Computed values

Crystal, Space group, Case, Functional, Bader charge of Be (at the transition state) [e], Magnetic moment of Be (at the transition state) [μB], Relaxation volume (at the transition state) [Å³], Shortest Be-N distance (at the transition state) [Å]
hexagonal tantalum(III) nitride (TaN), P6̄2m, "vacancy-assisted Be migration, on Ta's site, paired with a vacancy of Ta", DFT-r2SCAN, 1.65, 0.02, -4.6, 1.74